Simulation summary

At the PET-OMAD-S (machine-learned potential) level, PtInTl [F-43m] shows a shear modulus (VRH average) of 19.07 GPa, an E_Hill of 53.36 GPa, a single-crystal elastic constant C11 of 114.3 GPa, a single-crystal elastic constant C12 of 74.74 GPa, a single-crystal elastic constant C44 of 18.62 GPa and a ν_VRH of 0.399.
According to PET-OMAD-S+D3(BJ) (machine-learned potential), CuInI4 [P2/m] has an atomic volume of 29 A^3/atom.